Calculated properties

| Crystal | Symmetry | Case | Theory | Remark | Result | experimental value |
|---|---|---|---|---|---|---|
| Sc2GaAlN4 | I-4 | ε_[110] = -1.5%, uniaxial | r2SCAN | - | strain-induced change in total energy 1.312 meV/atom; axial stress under uniaxial loading (tensile positive) -2.258 GPa | - |
| Hf2ZrSiS8 | P-42m | - | GAM | - | mean atomic volume 19.7 Å^3/atom | - |
| 2H-NbSe2 | - | - | LDA | - | theoretical energy gap 0.00 eV | band gap 0 eV (a metal, no gap) |
| MgGaF5 | C2/c | -1.2% biaxial strain in the (100) plane | MACE-MPA-0 (machine-learned potential) | - | mean atomic volume 12.2 Å^3/atom | - |
| Mg4ZrAg5 | P4/mmm | - | r2SCAN | - | a-axis lattice constant 3.173 Å; c lattice constant 18.17 Å; mass density 6.605 g cm⁻³; mean distance to the closest neighbouring atom 2.869 Å | - |
| MnIn2S2Se2 | C2 | 120° spin spiral | PBEsol | - | magnetization M 0.00 μ_B/atom | - |
| C2N2O | Cmce | - | r2SCAN+D3(BJ) | doubtful | orientationally averaged effective hole mass (harmonic average) 2.116 m₀ | - |
| Fe3Pt2Pd3 | P-4m2 | - | LDA | - | magnetization M 1.32 μ_B/atom | - |
| Au8Zn2Al | C2/m | - | r2SCAN | - | a-axis lattice constant 14.68 Å; b lattice parameter 4.127 Å; c lattice constant 6.428 Å; mass density 15.59 g cm⁻³; mean distance to the closest neighbouring atom 2.672 Å; cell angle beta (conventional cell) 108.5 ° | - |
| L12 PtCo3 | - | biaxial ε_∥ = -1.6%, (110) plane | PBEsol | - | magnetization M 1.36 μ_B/atom | - |
| CoAu7Si2 | I4/mmm | - | MACE-MPA-0 (machine-learned potential) | without LO-TO splitting | highest-frequency Γ mode without LO–TO splitting 265 1/cm | - |
| CaAuSb | P63mc | biaxial ε_∥ = +0.8%, (10-10) plane | LAK | - | theoretical energy gap 0.00 eV | - |